crystal	symmetry	functional	theoretical band gap [eV]
ordered Ge0.625Sn0.375	#115	HSE06	0.0
Ti6Ru2CoNiCu2	#107	WC	0.0